According to r2SCAN+rVV10, a surface O atom (bonded to 2 Zr, and to Si of the adsorbate; 0.1 Å above the adsorbate-free surface's top heavy atom) beside reacted Si2H6 (split into SiH3 (on O) and SiH3 (on Zr)) on pristine monoclinic ZrO2(-111) (adsorbed at an areal density of 0.75/nm²) (remark: other products may be lower) has a shortest O–Zr bond length of 2.19 Å, a largest bonded O–Zr distance of 2.24 Å and an oxygen–silicon bond distance to the adsorbate of 1.64 Å.